Simulation summary

optPBE-vdW run on K3Ba6Bi2SbO3 (space group No. 12) (remark: doubtful: it includes the strain energy of another functional's geometry) finished: formation energy = -1.6 eV per atom
r2SCAN run on Ca5Mg4Al (space group P4/mmm), (110) surface, 8.2 Å film finished: mean nearest-neighbour (NN) spacing = 3.317 Å, vertical distance between the film's topmost and bottommost nuclei = 5.611 Å, minimum interatomic distance = 3.203 Å
LDA run on tetragonal FeSi2 (001) surface, 5.1 Å thick film (remark: doubtful: it includes the strain energy of another functional's geometry) finished: surface energy = 2.3 J/m2
r2SCAN run on WC-type ZrTe, calcium at the zirconium position, x_Ca = 25% finished: average DOS within approximately ±0.4 eV of the Fermi level = 0.675 states/eV per atom
SCAN+rVV10 run on PtTa2S6 (space group No. 12), 2D form, 1 monolayer finished: calculated energy gap = 0.0 eV
r2SCAN run on Pb3Sn2Se5 (100) surface (space group No. 71), 8.5 Å thick film finished: ionization potential (IP) = 4.6 eV
PET-OMat-S (machine-learned potential) run on SrAg2Zn2 (space group No. 129) finished: softest optical mode frequency at q = 0 (negative if unstable) = 26.78 cm-1
HSE06 run on Ga3PAs2 (space group No. 6) finished: calculated largest energy gap near the Fermi level = 1.799 eV, calculated HOMO-LUMO energy gap ΔE_HL = 1.799 eV
r2SCAN run on Sc4ZrCu5 (101) surface (space group No. 123), 12.6 Å thick film finished: mean nearest-neighbour (NN) spacing = 2.687 Å, vertical distance between the film's topmost and bottommost nuclei = 11.85 Å, minimum interatomic distance = 2.577 Å
PBEsol run on Y2Co3AlGe4 (space group No. 115), indium at the aluminum position, 1 out of 4 finished: substitution energy = 0.9 eV
v2-sregTM run on Ag2RhI6 (space group No. 148) finished: average DOS within approximately ±0.4 eV of the Fermi level = 0.787 states/eV per atom
PBEsol+DMFT run on MnB4 (space group Pnnm) finished: maximum PM-phase persistent d-shell moment = 0.446 μB, maximum short-time (τ = 0) d-shell moment = 1.793 μB, quasiparticle mass enhancement = 1.860
optB88-vdW run on Heusler TiPd2In (110) surface, 9.0 Å thick film (remark: doubtful: it includes the strain energy of another functional's geometry) finished: surface energy = 1.4 J/m2
HSE06 run on GeSi8C (space group No. 8) finished: calculated largest energy gap near the Fermi level = 0.290 eV, calculated HOMO-LUMO energy gap ΔE_HL = 0.290 eV
PBEsol run on Gd3AlO6 (space group Cmc21) finished: largest atomic spin magnetic moment = 6.858 μB
PBEsol run on HfMoN2 (space group P-6m2), W substituting for Hf, 25% W finished: average DOS within approximately ±0.4 eV of the Fermi level = 0.450 states/eV per atom
PBEsol run on VMnIr2 (space group P4/mmm), neutral Ir vacancy, 32-atom cell (remark: doubtful) finished: average DOS within approximately ±0.4 eV of the Fermi level = 0.877 states/eV per atom, spin polarization near the Fermi level = -21.00 %, net magnetic moment of the simulation cell (spin only) = 13.47 μB, largest atomic spin magnetic moment = 2.314 μB
HSE06 run on IrPdCuGa (space group No. 216), neutral vacancy on the palladium sublattice, pure-element reservoirs, 32-atom supercell (remark: doubtful: it includes the strain energy of another functional's geometry) finished: ΔE_f = 1.7 eV
r2SCAN+SOC run on CaZnSn (space group No. 186) finished: average DOS within approximately ±0.4 eV of the Fermi level = 0.099 states/eV per atom
MS-PBEl run on Zr3Rh2PdAl2In (space group No. 38) finished: average DOS within approximately ±0.4 eV of the Fermi level = 0.477 states/eV per atom, excess enthalpy over a mechanical mixture of P-62m Zr3Rh2PdAl3 and P-62m Zr3Rh2PdIn3 = -4.272 meV/atom
HSE06 run on ordered Zr0.5Ti1.5CS (space group No. 156), neutral vacancy on the carbon sublattice (next to 6 Ti), pure-element reservoirs, 32-atom supercell (remark: doubtful: it includes the strain energy of another functional's geometry) finished: ΔE_f = 3.2 eV
PBEsol run on Ga3NPSb (010) surface (space group No. 8), 7.5 Å thick film finished: surface energy = 0.5 J/m2
HSE06 run on Au8Ga3Sn2 (space group C2/m) (remark: doubtful: it includes the strain energy of another functional's geometry) finished: formation energy = -0.1 eV per atom
rev-vdW-DF2 run on IrGeSe (001) surface (space group No. 4), 14.2 Å thick film (remark: doubtful: it includes the strain energy of another functional's geometry) finished: surface energy = 1.2 J/m2